At the r2SCAN with HSE06 band edges level, carbon-site nitrogen in Y₄C₇ [P2₁/c, #14] (Wyckoff site 2a, x = 0, y = 0, z = 0) (remark: Its formation energy is below zero at every Fermi level, so either the crystal takes up this defect in bulk, or a competing phase that would limit it isn't listed) shows a transition level above valence band (+1/0) of 0.30 eV and a transition level below conduction band (+1/0) of 0.00 eV.
At the r2SCAN with HSE06 band edges level, a hydrogen self-interstitial in CoSrKH₆ [F-43m, #216] shows a transition level above valence band (+1/0) of 3.12 eV and a transition level below conduction band (+1/0) of 1.26 eV.
According to DD-RSH-CAM, scandium-site magnesium in ScGeSbO₆ [P4₂nm, #102] (remark: further charges may be stable) has a transition level above valence band (0/-1) of 1.70 eV and a transition level below conduction band (0/-1) of 3.41 eV.
According to DFT-HSE06, zirconium-site scandium in ZrS₂ [P6₃mc, #186] (remark: further charges may be stable) has a transition level above valence band (+1/-1) of 0.04 eV and a transition level below conduction band (+1/-1) of 1.75 eV.
At the r2SCAN with HSE06 band edges level, F on Se's site in MgZn7Se8 [F-43m] (site 16e at 0.13 0.13 0.13) shows a transition level above valence band (+1/-1) of 2.07 eV and a transition level below conduction band (+1/-1) of 0.42 eV.
At the r2SCAN with HSE06 band edges level, P on S's site in CoSbS [Pbca] shows a transition level above valence band (0/-1) of 0.01 eV and a transition level below conduction band (0/-1) of 0.99 eV.
At the DD-RSH-CAM level, oxygen-site nitrogen in Ca₄Si₂O₇F₂ [P2₁/c, #14] (Wyckoff position 4e at (0.44, 0.23, 0.62)) shows a transition level above valence band (0/-1) of 4.36 eV and a transition level below conduction band (0/-1) of 4.55 eV.
According to PBE0, C on Al's site next to Hf on Al's site in α-Al2O3 [R-3c] (remark: C_Al–Hf_Al(-2) has rearranged away from the named sites; C_Al–Hf_Al(-3) has rearranged away from the named sites; the host may rearrange around C_Al–Hf_Al(-3)) has a transition level above valence band (-2/-3) of 6.58 eV.
According to DFT-HSE06, magnesium-site aluminum in ZnMgSeS [P3m1, #156] has a transition level above valence band (+1/0) of 2.81 eV and a transition level below conduction band (+1/0) of 0.04 eV.
According to DFT-HSE06, copper-site zinc in MgCu₂GeTe₄ [I-42m, #121] has a transition level above valence band (+1/0) of 0.85 eV and a transition level below conduction band (+1/0) of 0.03 eV.
According to DFT-HSE06, Ag vacancy in Ag2ZnSnTe4 [I-4] (site 2a at 0 0 0) has a transition level above valence band (0/-1) of 0.04 eV and a transition level below conduction band (0/-1) of 0.84 eV.
According to r2SCAN with HSE06 band edges, a vacancy on the nitrogen sublattice in YCN₂F [P2₁/m, #11] (Wyckoff position 2e at (0.56, 0.25, 0.78)) (remark: further charges may be stable) has a transition level above valence band (+1/0) of 3.75 eV, a transition level below conduction band (+1/0) of 0.81 eV, a transition level above valence band (0/-1) of 4.16 eV and a transition level below conduction band (0/-1) of 0.40 eV.
According to r2SCAN with HSE06 band edges, germanium-site aluminum in BaGeTeO₆ [P312, #149] (remark: further charges may be stable) has a transition level above valence band (0/-1) of 1.92 eV and a transition level below conduction band (0/-1) of 3.11 eV.
According to DD-RSH-CAM, a vacancy on the tellurium sublattice in Cd₄MgTe₅ [R3m, #160] (Wyckoff site 3a, x = 0, y = 0, z = 0.55) (remark: further charges may be stable) has a transition level above valence band (+2/0) of 1.19 eV, a transition level below conduction band (+2/0) of 1.04 eV, a transition level above valence band (0/-2) of 2.02 eV and a transition level below conduction band (0/-2) of 0.21 eV.
At the DFT-HSE06 level, oxygen-site hydrogen in ZrHfO₄ [P2₁, #4] (Wyckoff site 2a, x = 0.43, y = 0.14, z = 0.37) (remark: further charges may be stable) shows a transition level above valence band (+1/-1) of 4.96 eV and a transition level below conduction band (+1/-1) of 0.78 eV.
According to DFT-HSE06, P on S's site next to a vacancy of S in 2H-MoS2 [P63/mmc] has a transition level above valence band (0/-1) of 0.12 eV and a transition level below conduction band (0/-1) of 1.31 eV.
At the r2SCAN with HSE06 band edges level, boron-site beryllium in Zn₄B₆O₁₃ [I-43m, #217] (remark: further charges may be stable) shows a transition level above valence band (0/-1) of 1.74 eV and a transition level below conduction band (0/-1) of 3.74 eV.
According to r2SCAN with HSE06 band edges, an oxygen self-interstitial in H₃O₅LiS [Pna2₁, #33] has a transition level above valence band (-1/-2) of 4.55 eV and a transition level below conduction band (-1/-2) of 3.14 eV.
At the r2SCAN with HSE06 band edges level, a vacancy on the sulfur sublattice in Zn₄Se₃S [R3m, #160] (remark: further charges may be stable) shows a transition level above valence band (+2/0) of 1.28 eV, a transition level below conduction band (+2/0) of 1.20 eV, a transition level above valence band (0/-2) of 2.27 eV and a transition level below conduction band (0/-2) of 0.20 eV.
According to r2SCAN with HSE06 band edges, oxygen-site nitrogen in orthorhombic Bi₂SiO₅ [Cmc2₁, #36] (Wyckoff site 4a, x = 0, y = 0.48, z = 0.7) has a transition level above valence band (0/-1) of 1.46 eV and a transition level below conduction band (0/-1) of 2.57 eV.
At the r2SCAN+rVV10 with HSE06 band edges level, a vacancy on the strontium sublattice in Zn₂SrSb₂ [P-3m1, #164] shows a transition level above valence band (0/-1) of 0.01 eV, a transition level below conduction band (0/-1) of 0.36 eV, a transition level above valence band (-1/-2) of 0.05 eV and a transition level below conduction band (-1/-2) of 0.33 eV.
According to DD-RSH-CAM, a vacancy on the tellurium sublattice in Bi₃TeO₉B [P6₃, #173] has a transition level above valence band (-1/-2) of 2.27 eV, a transition level below conduction band (-1/-2) of 2.57 eV, a transition level above valence band (-2/-3) of 2.40 eV, a transition level below conduction band (-2/-3) of 2.44 eV, a transition level above valence band (-3/-6) of 2.65 eV and a transition level below conduction band (-3/-6) of 2.20 eV.
At the DFT-HSE06 level, fluorine-site sulfur in Sr₃BaF₈ [Pm-3m, #221] (remark: further charges may be stable) shows a transition level above valence band (+3/+2) of 2.44 eV, a transition level below conduction band (+3/+2) of 6.18 eV, a transition level above valence band (+2/+1) of 2.69 eV, a transition level below conduction band (+2/+1) of 5.94 eV, a transition level above valence band (+1/0) of 3.37 eV and a transition level below conduction band (+1/0) of 5.26 eV.
According to DFT-r2SCAN, B on Be's site in wurtzite BeO [P63mc] (remark: B_Be(-4) can rearrange into a lower defect; B_Be(-4) may not be converged) has a transition level above valence band (-3/-4) of 7.85 eV.
At the DFT-HSE06 level, selenium on the molybdenum site in MoWSe₄ [Cmm2, #35] shows a transition level above valence band (+1/0) of 0.30 eV, a transition level below conduction band (+1/0) of 1.20 eV, a transition level above valence band (0/-1) of 0.71 eV, a transition level below conduction band (0/-1) of 0.79 eV, a transition level above valence band (-1/-2) of 1.36 eV and a transition level below conduction band (-1/-2) of 0.14 eV.
According to DD-RSH-CAM, P vacancy in chalcopyrite ZnSiP2 [I-42d] has a transition level above valence band (+1/0) of 0.95 eV, a transition level below conduction band (+1/0) of 1.08 eV, a transition level above valence band (0/-1) of 1.12 eV and a transition level below conduction band (0/-1) of 0.91 eV.
According to r2SCAN with HSE06 band edges, interstitial H in BaSiN2 [Cmce] has a transition level above valence band (+1/-1) of 2.52 eV and a transition level below conduction band (+1/-1) of 1.60 eV.
At the DFT-r2SCAN level, a fluorine interstitial defect complexed with oxygen-site carbon in m-HfO₂ (remark: C_O–F_i(+3) can rearrange into a lower defect; C_O–F_i(+1) can rearrange into a lower defect; C_O–F_i can rearrange into a lower defect) shows a transition level above valence band (+3/+1) of 1.98 eV.
According to DD-RSH-CAM, germanium on the aluminum site in Al₂ZnGeN₄ [I-42m, #121] has a transition level above valence band (+1/0) of 4.83 eV and a transition level below conduction band (+1/0) of 0.05 eV.
According to DFT-HSE06, cesium on the potassium site in ZrKCsS₃ [C2/c, #15] has a transition level above valence band (+2/0) of 0.74 eV and a transition level below conduction band (+2/0) of 2.26 eV.
According to r2SCAN with HSE06 band edges, interstitial H in BaSr2O3 [Immm] has a transition level above valence band (+1/-1) of 2.80 eV and a transition level below conduction band (+1/-1) of 1.13 eV.
According to DFT-HSE06, Mg on Ge's site in MgGeP2 [I-42d] (remark: further charges may be stable) has a transition level above valence band (-1/-2) of 0.61 eV and a transition level below conduction band (-1/-2) of 1.50 eV.